Computed values

Within r2SCAN, Ca3Cu8Zn in R3m is found to have a D(EF) of 0.45 per eV per atom. MnFe3Pt12 in P4/mmm was studied in r2SCAN, where its manganese electric field gradient (Vzz) equals 0.44 ×10²¹ V/m², its EFG asymmetry parameter η at the Mn site equals 0.00, its modulus of the manganese nuclear quadrupole coupling e²Qq/h equals 3.49 MHz and its highest-frequency Mn NQR line equals 1.05 MHz. Within r2SCAN+U, KMoP2O7 in P21/c is found to have a relative change in magnetic moment per unit volumetric strain, (dM/M)/(dV/V) of 0.02 and a bulk modulus B of 50.6 GPa. Cs2NbI2Cl4 in I4/mmm was studied in r2SCAN+rVV10, where its in-plane (ab) electron effective mass equals 3.1 mₑ and its electron effective mass along the c axis equals 1.6 mₑ. ordered LiTa0.5Nb0.5S2 in P-6m2 was studied in HSE06, where its computed direct band gap equals 1.74 eV, its computed E_gap with SO coupling equals 1.07 eV and its computed min. direct gap (incl. SOC) equals 1.56 eV. Within r2SCAN, LiBiGe2O6 in C2/c is found to have an n-type DOS effective mass of 1.5 mₑ, an effective conduction band density of states (300 K) of 4.8e+19 per cm³, a gap to the next-higher conduction band of 0.77 eV, a hole effective mass of 6.0 mₑ, a m*_DOS,h of 9.7 mₑ and a valence-band effective DOS at room temperature of 7.6e+20 per cm³. Within r2SCAN+rVV10, Ni3Bi2Te2 in C2/m is found to have an average QTAIM charge of Ni of -0.12 e, an average QTAIM charge of Bi of 0.42 e and an average QTAIM charge of Te of -0.25 e. Gd3Y5O12 in P1 was studied in r2SCAN, where its volume magnetization μ0M equals 0.27 T. Cs2TiF6 in P-3m1 was studied in r2SCAN, where its shear modulus equals 12.3 GPa, its Young's modulus E equals 31.8 GPa, its Poisson's coefficient ν equals 0.29, its density equals 4.28 g cm⁻³, its bulk modulus B equals 24.9 GPa and its universal anisotropy factor AU equals 0.61. Experiment gives Cs2TiF6 (P-3m1) a density of 4.1 g/cm³. Within r2SCAN, Ti2Pt9Al in P4/mmm is found to have a lightness (L*) of 83, an a* (CIELAB colour) of -2, a colour coordinate b* of 0.00 and a CIELAB chroma of 3. ordered NbW0.75Mo0.25 in Pmmm was studied in r2SCAN, where its product of resistivity and electron mean free path along the least favourable axis equals 8.76 ×10⁻¹⁶ Ω m². HfZrRhIr in F-43m was studied in r2SCAN, where its real part of the relative permittivity at 633 nm equals -3.9 and its imaginary relative permittivity (2nk) at 633 nm equals 6.9. C3H6N4O5 in P21/c was studied in HSE06, where its computed direct band gap equals 5.19 eV and its computed E_gap with SO coupling equals 5.18 eV. Pd6Zn5Al in Immm was studied in r2SCAN, where its interband ε2 at 3 eV equals 8.2 and its interband ε2 at 5 eV equals 6.8. Within r2SCAN+rVV10, K2Hg3Br8 in C2/m is found to have a hole mass parallel to the c-axis of 1.3 mₑ, a hole eff. mass (b direction) of 1.4 mₑ and a hole effective mass perpendicular to the bc plane of 9.2 mₑ. Within r2SCAN+rVV10, C4H6CuO5 in Pmn21 is found to have a me*[100] of 3.1 mₑ and an electron effective mass along the c axis of 17 mₑ. C13H9N5O2 in P-1 was studied in r2SCAN+rVV10, where its B0 equals 15 GPa. Within r2SCAN, MgIrP in Pnma is found to have a lightness (L*) of 69, an a* (CIELAB colour) of 6, a colour coordinate b* of 1 and a CIELAB chroma of 6. Within r2SCAN, Rb2Tl2PtO6 in C2/m is found to have an energy above the convex hull of 0.0 meV atom⁻¹, an E_coh per atom of 3.66 eV atom⁻¹, a density of 7.71 g cm⁻³ and a formation enthalpy with spin-orbit coupling of -1.070 eV atom⁻¹. Within r2SCAN, Sc3Ni8Ge in R3m is found to have an unscreened Drude plasma frequency ħω_p of 2.50 eV, a smallest principal Drude plasma energy ħω_p of 2.23 eV, a position of the lowest plasmon resonance of 13.85 eV, a quasi-static Q_LSPR (−ε1/ε2) at 633 nm of 0.21, an opaque-surface solar absorptance α_sol of 38 % and a T_lum (film thickness 10 nm) of 20 %. B3N3H3F3 in R-3c was studied in r2SCAN+rVV10, where its number of 2p electrons per fluorine atom in filled states equals 5.5 and its DOS-weighted average of E − E_VBM over occupied F 2p states equals -4.80 eV. Within r2SCAN, YPt5Ge2 in Immm is found to have an average QTAIM charge of Y of 1.89 e, an average QTAIM charge of Pt of -0.60 e and an average QTAIM charge of Ge of 0.56 e. Within r2SCAN, La6Rh4Pd in I-42m is found to have a D(EF) of 0.59 per eV per atom. Ta2WGa2 in P4/mbm was studied in r2SCAN, where its computed E_gap with SO coupling equals 0.00 eV.